[HSE06] Cs2HgF4 (No. 139), (001) surface, 21.4 Å slab: E_vac − E_VBM = 6.11 eV
[HSE06] PbBAsO5 (No. 144): calculated width of the largest electronic gap close to EF = 5.204 eV, calculated energy gap between occupied and unoccupied states = 5.204 eV
[r2SCAN] Hf3AuGa3 (No. 12), (001) surface, 12.5 Å slab: calculated band gap = 0.00 eV
[r2SCAN-L] Si2CGe (No. 25), B_Si (site 6 of 6), 1 out of 24 (remark: doubtful: it includes the strain energy of another functional's geometry): substitutional energy = -0.75 eV